{"compound": "TaW₂As", "space_group": "P4/nmm, No. 129", "method": "r2SCAN+rVV10", "density [g/cm³]": 15.77, "cohesive energy [eV/atom]": 7.26, "states at Fermi level [per eV per atom]": 0.316}